Simulation summary

[r²SCAN] amorphous multicomponent oxide with In, Ga and Zn cations in a mole ratio of 2:1:3, In atom (neighbours O at 2.03, 2.05, 2.07 and 2.12 Å; nearest metal In at 3.11 Å; 2.44 Å from the defect) at an O vacancy (charge +2; the missing O was bonded to 2 In and 1 Zn; nearest metals Zn at 2.1 Å, In at 2.4 Å, In at 2.8 Å, Zn at 3.1 Å and Zn at 3.1 Å) (remark: not checked against measurements; a learned potential made the glass; includes a lasting rearrangement of the glass; without the cell's charged background, about 0.2 eV higher per unit of positive charge; with the core hole its sign may differ): initial-state indium 1s core-electron binding energy minus its mean value in the film without defects = 0.42 eV, initial-state contribution to the In 1s binding energy shift, referenced to the same atom with no defect present = 0.60 eV
[HSE] 4H-SiC (space group P63mc), vanadium (V, which isn't a vacancy) on Si's site next to interstitial F, 4H polytype, charge +1, spin 1/2, on the quasi-cubic site of Si, about C1 symmetry, nucleus: V with 1 F at 1.85 Å, 4 C at 1.91 to 2.14 Å and 3 Si at 2.52 to 2.57 Å, part of the defect and with the most spin (remark: transition-metal guests' couplings missed their lab check; the orbital term is left out, and may be large): isotropic part of the ⁵¹V A tensor = -107 MHz, axial anisotropy (A∥ − A_iso)/2 of the ⁵¹V hyperfine tensor = -88.9 MHz
[HSE] monoclinic HfO2 (space group P21/c), Nb on Hf's site next to Y on Hf's site, charge -1, spin 1/2, about C1 symmetry, nucleus: Nb with 7 O at 2.00 to 2.26 Å, part of the defect and with the most spin (remark: transition-metal guests' couplings missed their lab check; much of the isotropic part may be the PAW potential's error; the PAW potential put a test molecule's isotropic part far off; the orbital term is left out, and may be large): smallest-magnitude principal value of the ⁹³Nb hyperfine tensor = -75.3 MHz, ⁹³Nb principal hyperfine coupling constant of intermediate magnitude = -239 MHz, ⁹³Nb principal hyperfine coupling constant of largest magnitude = -448 MHz, core-polarization contribution to the ⁹³Nb isotropic hyperfine coupling constant = -48.9 MHz
[r²SCAN+rVV10] OH-terminated α-cristobalite SiO₂(101) with 4.9 OH nm⁻² as single silanols, reaction O-Zr(NEtMe)3* + H2O + H2O → O-Zr(NEtMe)2(OH)* + HNEtMe + H2O (co-reactant's ligand exchange; following O-H* + Zr(NEtMe)4 → O-Zr(NEtMe)3* + HNEtMe; the grafted Zr is bonded to one O and one OH of the surface), 1.63 nm² surface cell (remark: other bonds change too; charges from the smooth valence density): Bader charge on the reacting Zr atom in the transition state = 2.52 e, Bader charge on the reacting N atom in the transition state = -1.24 e
[r²SCAN] RuO₂(1 0 1) surface (space group P4₂/mnm), structure type: rutile, slab thickness: 15.3 Å, surface cell: 1×1 (relaxed), atomic plane spacing at cut: 0.99 Å, termination: O (both sides), atom: outermost O: out-of-plane displacement Δz from the bulk site (positive outward) = -0.08 angstrom, in-plane shift Δr∥ from the bulk lattice site = 0.09 angstrom, partial charge from Bader analysis = -0.84 e, d_min(O-Ru) = 1.855 angstrom
[B3LYP-D4/C-PCM] the second transition state in the aqueous oxidation of the Ga-P bond of Ga(OH)2(H2O)-PH2 (a cluster model of GaP) by H2O2, 6 further explicit waters, etchant at 1 mol/L, multistep oxidation; at this point: H transfer: length of the Ga–P bond to the leaving group = 2.362 angstrom, imaginary frequency magnitude = 1090 cm-1
[rev-vdW-DF2 with HSE06 band edges] ordered In₀.₅Al₀.₅P (space group P4̄m2), Pb on the Al site (Pb(Al)), each chemical potential set to the energy per atom of the pure element (remark: not checked against measurements): formation energy with the Fermi level at midgap = 2.48 eV, equilibrium charge state for a mid-gap Fermi level = 1 e
[HSE] zinc-blende ZnS (space group F4̄3m), defect pair of Na on the Zn site and a Zn vacancy (Na(Zn)–V(Zn)), ground-state configuration in each charge state (remark: the pair may not be bound; an unsure charge correction; not checked against measurements): relaxation volume in charge state -3 with the Fermi level at the valence band maximum = 6.7 Å^3, relaxation volume ΔV_rel of the -3 charge state, Fermi energy at the conduction band edge = -23.7 Å^3
[r²SCAN+rVV10] Si monomer on Os(0001) (remark: this method missed its lab check on barriers): adatom migration barrier for hopping in the most favourable direction = 0.437 eV
[ωB97X-D3(BJ)] Ga(C₂H₄)(C₂H₅)₂ + CH₄ abstraction channel of the gas-phase Ga(C₂H₅)₃ + CH₃ reaction: C–H interatomic distance for the bond that reacts in the first reactant = 1.10 angstrom, MBO of the reacting C–H bond in reactant 1 = 0.97, atomic charge of Ga in the first reactant from Hirshfeld population analysis = 0.50 e, q_Hirshfeld(C) at the reaction site in the first reactant = -0.13 e
[r²SCAN+rVV10] polar Pca2₁ phase of HfO₂ with 9.38 cat.% La and 9.38 cat.% V, stress-free, single Hf₂₆La₃V₃O₆₄ special quasirandom structure, lowest-barrier path found without constraints for polarization reversal in 32 formula units (remark: the polar phase is strongly distorted): cell volume per cation at the saddle point = 34.71 Å^3, calculated E_gap (at the transition state) = 2.15 eV
[r²SCAN+rVV10] bare GaN(101̄0) surface, O atom (in C5HF6O2; bonded to C, and to Ga of the surface; O-C 1.38 Å, O-surface Ga 1.89 Å) of reacted hexafluoroacetylacetone (enol) (split into C5HF6O2 (on Ga and N) and H (on N)), adsorbate coverage of 1.01 per nm² (remark: other products may be lower): perpendicular height above the outermost heavy atom of the adsorbate-free substrate = 1.5 angstrom